Simulation summary

compound & space group & system & theory & remark & surface energy [J/m²] & measured \\
\hline
CaNi3Zn2 & Cmmm & (010) surface, no spin & r²SCAN & - & 1.53 & - \\
(11-20) V2Li3Sb4 surface & P6_3/mmc & - & r²SCAN & - & 0.72 & - \\
(100) ordered BeGe0.5Si0.5P2 surface & I-4 & - & r²SCAN & - & 1.24 & - \\
CaAu & Cmcm & (111) surface & r²SCAN & - & 0.67 & - \\
cementite (Fe3C) & - & (110) face & r²SCAN & - & 2.26 & - \\
ceria (CeO2) & - & (110) face & r²SCAN & - & 1.09 & CeO2 (Fm-3m): mean surface energy = 0.86 J/m² (surface enthalpy, hydrated surface, averaged over facets, calorimetry on nanoparticles) \\
(107) PtFe4 surface & I4/mmm & - & r²SCAN & - & 2.33 & - \\
(105) Fe2ScSi2 surface & I4/mmm & - & r²SCAN & - & 1.90 & - \\
(213) AlFe2AgTe4 surface & I-42m & - & r2SCAN+rVV10 & may be polar & 0.49 & - \\
(221) InRhNiMn surface & F-43m & - & r²SCAN & - & 1.77 & - \\
(001) SrH4P2O6 surface & P-1 & - & r2SCAN+rVV10 & - & 0.27 & - \\
(121) perovskite MnErO3 surface & - & - & r²SCAN & - & 1.35 & - \\
(211) Nb3B2 surface & P4/mbm & - & r²SCAN & - & 3.13 & - \\
(02-21) Ti6GeN surface & R-3m & - & r²SCAN & - & 2.24 & - \\
(001) Na2S surface & Pnma & - & r2SCAN+rVV10 & - & 0.52 & - \\
(111) SnTaTi2 surface & Fm-3m & - & r²SCAN & - & 1.99 & - \\
(100) GaPd7 surface & Fm-3m & - & r²SCAN & - & 1.67 & - \\
(105) Ni2CaGe2 surface & I4/mmm & NM calculation & PBEsol & - & 1.23 & - \\
(011) Sc4SiS2 surface & Cmc2_1 & - & r²SCAN & - & 1.10 & - \\
(11-20) ordered BeSe0.5S0.5 surface & R3m & - & r²SCAN & - & 0.58 & - \\
(010) NiTi3O surface & Cmcm & NM calculation & r²SCAN & - & 1.91 & - \\
(112) Mn2VB4 surface & Immm & - & r²SCAN & - & 2.55 & - \\
TaTc & Pm-3m & (111) surface & r²SCAN & - & 3.57 & - \\
(10-10) PdV2N surface & P6_3/mmc & - & r²SCAN & - & 2.06 & - \\
MgInCl3 & P63/mmc & (21-31) surface & r2SCAN+rVV10 & - & 0.25 & - \\
Lu3AlO6 & R-3 & (21-34) surface & PBEsol & - & 1.40 & - \\
(100) GaSb surface & - & - & r2SCAN+rVV10 & - & 0.88 & - \\
(011) S2N2 surface & P2_1/c & - & r2SCAN+rVV10 & - & 0.17 & - \\
(032) ordered Cd0.6Zn0.4Te0.2Se0.8 surface & P1 & - & r2SCAN+rVV10 & - & 0.47 & - \\
orthorhombic BaCl2 & Pnma & (011) surface & r²SCAN & - & 0.29 & - \\
(101) Ru2Ba2O7 surface & Ima2 & - & r²SCAN & may be polar & 0.64 & - \\
(51-1) Cr2MoV8 surface & C2/m & - & r²SCAN & - & 2.60 & - \\